Simulation summary

RPBE//r2SCAN+rVV10 run on surface-fluorinated α-Al2O3(0001), 10.2 F nm⁻², reaction Al(HCOO)2* + F* + HCOOH(g) → Al(HCOO)3* + HF(g) at a top Al atom (originally bonded to 3 F and 3 O), reconstructed surface, 1.37 nm² cell (remark: not checked against measurements; the starting site has a lower form; the surface has many rebuilt forms, and lower ones may exist) finished: ΔE_uptake of the ligand = 1.16 eV